Simulation summary

Crystal & Space group & System & Theory & K_0 [GPa] \\
\hline
LiNaAl₂Se₄ & I-42m & on the lattice of LiAgAl2Se4 & PET-MAD-S 1.6 (machine-learned potential) & 47 \\
Al6AsSb5 & Pmm2 & - & PBEsol & 56 \\
ScMo₂AlIn₃ & Cmmm & Cmmm order with 50% unlike pairs & PBEsol & 128 \\
TiWV2C4 & C2/m & - & PBEsol & 328 \\
CuScTe₂ & I-42d & - & SevenNet-l3i5 (machine-learned potential) & 37 \\
antiperovskite Mn₄N & Pm-3m & - & PBEsol & 244 \\
Y4P3Bi & Pm-3m & - & vdW-DF2 & 70 \\
YPt₃Ge & P4mm & - & PBEsol & 137 \\